Calculated properties

rev-vdW-DF2 run on α-cristobalite SiO2(101) with 4.9 single silanols per nm², band of the antisymmetric C-H stretch of CH3 bonded to Si (6 modes per cell) at the reacting site before the step O-SiMe3* + Al2Me6 → O-Al2Me5* + SiMe4 (earlier: SiMe3(NMe2) binds at O-H and loses NMe2 as HNMe2), 1.6 nm² cell (remark: such values missed their lab check in r2SCAN+rVV10) finished: intensity-weighted centroid of the harmonic frequencies = 3010 cm^-1